Computed values

According to r2SCAN+rVV10, WOsSi (space group F-43m) has a bulk modulus B of 262 GPa.